At the r2SCAN level, vacancy-type Frank partial with interstitial Cu at its core, in silicon [#227] (Burgers vector 1/3⟨111⟩, line along ⟨110⟩, fault plane (111), core structure: 5/7 ring, with every atom fourfold, one defect per 15.4 Å of line) shows a distance between Cu and its closest neighboring atom at the core, charge +1 of 2.28 Å, a q_Löwdin(Cu) at the dislocation core, defect charge q = +1 of 0.78 e, a distance from the dislocation core center to the most stable site, q = +1 of 1.8 Å and a percentage excess in Voronoi volume, in the pristine core, at its preferred site in charge state +1 of 2.8 %.